Compound	Space group	System	Theory	Remark	Result
α-quartz silicon dioxide	P3221	sodium in an interstitial position adjacent to a boron-for-silicon substitution, charge -1, spin 1/2, about C1 symmetry, nucleus: O with 2 Si at 1.60 to 1.75 Å and 1 Na at 2.23 Å, 1.75 Å from the atom with the most spin	HSE06	this charge is never the stable one	oxygen-17 hyperfine interaction tensor eigenvalue closest to zero -148 MHz; ¹⁷O HFC principal value Aii (second largest in magnitude) -150 MHz; ¹⁷O principal hyperfine coupling constant (largest in magnitude) -195 MHz; core-polarization contribution to the ¹⁷O isotropic hyperfine coupling constant 9.49 MHz
Ti(NMe2)4 adsorbed on Si0.5Ge0.5(100), with OH on each dimer's Si and H on its Ge, on alternate sides of the row	-	0.82 intact molecules per nm²	RPBE-D3//r²SCAN+rVV10	not checked against measurements; one random arrangement of the alloy	adsorption energy, negative when adsorption is favourable -1.01 eV
wurtzite gallium(III) nitride	-	rhodium in an interstitial position, charge +1, spin 1, about C3v symmetry, nucleus: Ga with 4 N at 1.92 to 1.94 Å, 4.12 Å from the atom with the most spin, mean of 3 alike	DD-PBE0 on HSE06 geometries	the isotropic part lacks core polarization	A_iso(⁶⁹Ga) 83.1 MHz; dipolar hyperfine coupling T(⁶⁹Ga) (A∥ = A_iso + 2T) 5.30 MHz
free-standing (001) slab of monoclinic (P21/c) HfO2 with 6 cation layers	-	2×1 cell, bare, doped with 1 N for O and 1 F for O per 53 Å² cell, dopants in the middle layers	r²SCAN+rVV10	not checked against measurements	dopant-induced mean bond-vector change of cation layer 1 (counted from each surface and averaged over both faces) 0.01 Å; dopant-induced mean bond-vector change of cation layer 2 (counted from each surface and averaged over both faces) 0.04 Å; dopant-induced mean bond-vector change of cation layer 3 (counted from each surface and averaged over both faces) 0.08 Å
I abstraction from ZrI4* by adsorbed Al(N(CH3)2)2, giving Al(N(CH3)2)2I* and ZrI3*, on D023-structured ZrAl3(110) with Al termination	-	-	rev-vdW-DF2	-	r(Zr···I) of the scissile bond in the transition structure 3.73 Å; forming Al-I bond distance at the TS 3.23 Å; modulus of the imaginary harmonic frequency of the transition structure on a rigid slab 56 cm^-1; Q_ads^TS (Bader, net) -1.77 e; ZPE(TS) − ZPE(reactant state) 0.00 eV
oxygen-vacancy–sulfur complex near the interface of an amorphous HfO2 film on amorphous InGaZnO4	-	0.8 Å into the a-InGaZnO4 from interface 1	HSE06	one site in one model; a nearby site is lower; a lower state of another sort isn't counted; includes a wider rearrangement of the stack; a lower structure may be missing; the passivant doesn't stay bonded at the defect; an unsure charge correction; not checked against measurements	reaction energy of passivation against elemental orthorhombic S8 (negative if exothermic), EF at gap center of a-InGaZnO4 -2.74 eV; energy change on passivating with H2S and liberating H2 (negative if exothermic), EF at mid-gap of amorphous InGaZnO4 -2.31 eV
amorphous Ta2O5 with 4.7 OH per nm²	-	reaction O-Ti(NMe2)3* + H2O → O-Ti(NMe2)2(OH)* + HNMe2 (co-reactant's ligand exchange; following O-H* + Ti(NMe2)4 → O-Ti(NMe2)3* + HNMe2; the grafted Ti is bonded to two O and one OH of the surface), 1.27 nm² cell	r²SCAN+rVV10	this method missed its lab check on barriers; a barrierless path may exist; a higher saddle may lie on the way; a lower path may exist; one patch of a glass that a learned potential made; other bonds change too; the path ends above the lowest product, and the step's own rise may be far lower	effective energy barrier including the desorption step (largest climb from any state to any later state) 0.74 eV
SiH4* → SiH3* + H* on Si-terminated PtSi(011) (b < a < c) with 5.7 F nm⁻² preadsorbed	-	lateral cell area: 1.58 nm²	RPBE//rev-vdW-DF2	the layer has a lower arrangement that the search missed; the surface itself rearranges; counts from the reactant's rearranged layer; any barrier to entering the layer is left out	apparent activation energy relative to the gas-phase reactant 0.99 eV